Simulation summary

Task: estimate the r2SCAN ΔSCF result for As on the In site in zincblende indium monophosphide (charge +2, atom: P with 1 As at 2.37 Å and 3 In at 2.65 Å, 2.4 Å from the defect) (remark: such values missed their lab check, which had only other elements; one k-point can split like atoms by about 0.3 eV).
Answer: core-level P 2p binding-energy shift (relative to the perfect crystal) 1.24 eV, initial-state part of the P 2p shift (relative to the perfect crystal) 1.36 eV and final-state (screening) part of the P 2p shift (relative to the perfect crystal) -0.12 eV

Q: What does PBEsol ΔSCF on r2SCAN geometries give for the O–P complex (O_i–P_Si) in 4H-carborundum (4H polytype, charge -1, on the Si site with 4 C at 1.88 to 1.89 Å, atom: P with 1 O at 1.77 Å and 4 C at 1.88 to 1.92 Å, part of the defect) (remark: such values missed their lab check, which had only other elements)?
A: The core-level P 2p binding-energy shift (relative to P on Si's site at charge +1) is -0.91 eV.

Q: What does r2SCAN ΔSCF give for the H–P complex (H_i–P_S) in 2H-molybdenum(IV) sulfide (P6_3/mmc) (2H polytype, at the measured lattice, charge 0, atom: P with 1 H at 1.40 Å, 3 Mo at 2.37 Å and 1 S at 2.96 Å, part of the defect) (remark: such values missed their lab check, which had only other elements)?
A: The core-level P 2p binding-energy shift (relative to P on S's site at charge -1) is 1.61 eV, the initial-state part of the P 2p shift (relative to P on S's site at charge -1) is 1.37 eV and the final-state (screening) part of the P 2p shift (relative to P on S's site at charge -1) is 0.24 eV.

Task: estimate the PBEsol ΔSCF on r2SCAN geometries result for the vacancy–P complex (V_N–P_N) in wurtzite gallium mononitride (P6_3mc) (charge -1, atom: P with 4 Ga at 2.22 to 2.29 Å, part of the defect) (remark: such values missed their lab check, which had only other elements).
Answer: core-level P 2p binding-energy shift (relative to P on Ga's site at charge +2) -5.95 eV

Q: What does PBEsol ΔSCF on r2SCAN geometries give for the O–P complex (O_i–P_Si) in β-trisilicon tetranitride (charge -1, atom: P with 1 O at 1.49 Å and 3 N at 1.66 to 1.69 Å, part of the defect) (remark: such values missed their lab check, which had only other elements)?
A: The core-level P 2p binding-energy shift (relative to P on Si's site at charge +1) is -1.70 eV.

Task: estimate the HSE06 ΔSCF on r2SCAN geometries result for the Si–P complex (Si_Ge–P_Ge) in diamond-cubic germanium (Fd-3m) (at the measured lattice, charge +1, atom: P with 1 Si at 2.35 Å and 3 Ge at 2.43 Å, part of the defect) (remark: such values missed their lab check, which had only other elements; one k-point can split like atoms by about 0.3 eV).
Answer: core-level P 2p binding-energy shift (relative to P on Ge's site at charge +1) 0.06 eV